Simulation summary

According to HSE06, the Be–Li complex (Be_Al–Li_Al) in wurtzite aluminum nitride (space group P6₃mc) (charge -1, spin 1, about C1 symmetry, nucleus: N with 3 Al at 1.89 to 1.90 Å and 1 Li at 2.30 Å, 3.44 Å from the atom with the most spin) has an a_iso(¹⁴N) of 10.6 MHz, a nitrogen-14 anisotropic hyperfine parameter (A∥ − a)/2 of 17.0 MHz, an e²Qq/h (¹⁴N) of 5.36 MHz, a quadrupole asymmetry parameter of 0.02, an integrated spin magnetization in the atom's Voronoi volume of 0.731 electrons and a site-projected net spin of s character (PAW sphere) of 0.017 electrons.